DFT results

amorphous InGaZnO4 with a low mass density of 4.75 g cm⁻³, O atom (bonded to 1 In and 2 Zn; 3.22 Å from the defect) at an O vacancy (charge 0; the missing O was bonded to 2 In and 1 Ga; nearest metals In at 1.7 Å, Ga at 1.7 Å, In at 1.8 Å, Zn at 3.4 Å and In at 3.8 Å); HSE06 on r2SCAN geometries (remark: such values missed their lab check; a learned potential made the glass); nuclear quadrupole coupling constant C_Q of ¹⁷O: 4.31 MHz